Simulation summary

| Compound | System | Theory | Remark | Net Ir growth per cycle (300 °C) [atoms/nm²] | Net Ir growth per cycle (400 °C) [atoms/nm²] |
|---|---|---|---|---|---|
| thermal ALD of Ir on Ir(111) using sequential pulses of CpIr(C2H4)2, O3 and H2 | doses: 10 Pa for 2 s then 100 Pa for 10 s then 100 Pa for 10 s, with 5 s purges | a mean-field microkinetic model on r2SCAN+rVV10//rev-vdW-DF2 (worse than guessing on published processes) | this model missed its lab check; the model has no sink for the precursor's carbon, so any that stays limits growth; self-limited growth | 1.6 | 1.8 |